Calculated properties

Sb incorporated on the Ni sublattice in rutile-type nickel fluoride (1/8 substitution) was studied in r2SCAN+rVV10, where its ΔE_sub equals 3.03 eV.